DFT results

Within r²SCAN, Ti6Si2B in P-62m is found to have an E<sub>f</sub> of -0.69 eV atom⁻¹.